Simulation summary

DFT-r2SCAN gives the O'3-sodium nickel oxide(100) surface (7.5 Å thick film) a maximum spin magnetic moment on a single atom of 0.858 μB. r²SCAN+rVV10 predicts that a nanosheet of ScSb₅Se₆Te₃ (Cm) (2-layer stack) (remark: doubtful) has a VBM depth below vacuum of 4.15 eV. DFT-PBEsol gives a (112̄0) thin film of LaScSe₂ (film thickness ~12 Å, plane indexed on the ordered lattice) a lattice parameter a of 6.887 Å, a lattice parameter b of 7.151 Å, an avg. NN distance r_NN of 2.729 Å and a geometric thickness (center to center of the outermost atoms) of 10.19 Å. DFT-r2SCAN gives the ZrTa₂WC₄(112̄0) surface (R3m) (7.9 Å thick film) a computed bandgap of 0.00 eV. vdW-DF-cx predicts that TaNbC₂ (P6̄m2) (remark: doubtful) has a density of states within about 0.4 eV of the Fermi energy of 0.393 states/eV per atom. WC predicts that a neutral O vacancy (next to 2 Al, 1 Cu and 1 In) in Cu2InAlO4 (Pmma) (32-atom cell, from the pure elements) (remark: doubtful: it includes the strain energy of another functional's geometry) has a formation energy of 3.89 eV. rigid-ion Morse (force field) predicts that the orthorhombic erbium chromite(100) surface (5.5 Å thick film) has a surface energy σ of 2.25 J m⁻². DFT-PBEsol gives Ca₄CoNi₃O₄ (Fmmm) a net magnetization of 0.09 μ_B/atom. DFT-r2SCAN gives the VCr₈(110) surface (I4/mmm) (12.0 Å thick film) a computed bandgap of 0.00 eV. PBEsol+DMFT predicts that Cu3AgV4O12 (Im-3) has a maximum PM-phase persistent d-shell moment of 0.631 μB, a maximum instantaneous local moment of a d shell of 1.554 μB and a ratio of the quasiparticle effective mass to the band mass of 3.077. DFT (LDA) predicts that the scandium(III) selenide(010) surface (P2₁/m) (7.6 Å thick film) (remark: doubtful: it includes the strain energy of another functional's geometry) has a surface energy σ of 0.76 J m⁻². HSE06+D3(BJ) gives a neutral S vacancy (site 2 of 5) in TaW₃S₅Se₃ (P1) (supercell size: 24 atoms, reference: pure elements) (remark: doubtful: it includes the strain energy of another functional's geometry) a formation energy of 3.66 eV. B3PW91 gives Sr4Zn3F14 (P-62m) a computed bandgap of 7.50 eV. r²SCAN+D3(BJ) gives a nanosheet of CaSb₂F₁₂ (P1̄) (1 layer thick) a cleavage energy of 0.23 J m⁻². DFT-r2SCAN predicts that Sr₂Ti₂O₅ (P4/mmm) has a density of states within about 0.4 eV of the Fermi energy of 0.328 states/eV per atom. DFT-r2SCAN predicts that Pb4SSeTe2 (Pm) has a lattice parameter a of 7.572 Å, a lattice parameter b of 4.364 Å and a length of lattice vector c of 8.125 Å. DFT-PBEsol gives Sc3As2S (C2/m) a V/N of 18.9 Å³ per atom. DFT-r2SCAN gives the PdGa₃Sn(010) surface (P2₁/m) (5.8 Å thick film) an avg. NN distance r_NN of 2.592 Å, a film thickness measured between the outermost atomic centers of 4.123 Å and a shortest interatomic contact of 2.477 Å. HISS gives Ru₆GaGe (P6̄m2) (remark: doubtful: the cell and its end members may not have kept one structure) an energy relative to the composition-weighted average of Ru₃Ge and Ru₃Ga in their P63/mmc forms of -0.053 meV/atom. SG4 gives Hg substituting for Ge in SnGe₃Te₄ (R3m) (substitution level 1/12) a computed energy separation between the highest filled and lowest empty states of 0.000 eV. DFT-r2SCAN predicts that the IrIn₃(110) surface (Pnma) (5.5 Å thick film) has a WF of 4.27 eV. PBEsol+SOC gives the (110) surface of NiAu3 (P4/mmm) (4.1 Å film) a net magnetization of 0.11 μ_B/atom. BLYP predicts that Hf2PdNi3Al2 (P-4m2) has a density of states within about 0.4 eV of the Fermi energy of 0.638 states/eV per atom. DFT (LDA) predicts that Mg₂Cd₃SeTe₄ (R3m) (remark: doubtful: it includes the strain energy of another functional's geometry) has a ΔE_f of -0.55 eV per atom.